1. Al4Ga4Ge3O20Si (P1, #1): HSEsol (remark: doubtful: it includes the strain energy of another functional's geometry) mixing enthalpy with respect to Pc GaAlGeO5 and Pc GaAlSiO5 0.456 meV atom⁻¹